| crystal | symmetry | theory | energy relative to the I-42d order [meV/atom] |
|---|---|---|---|
| MgCdSe$_{2}$ | Amm2 | PET-OMat-S (machine-learned potential) | 1.393 |
| CuGaS2 | Ama2 | DFT (PBEsol) | 45.19 |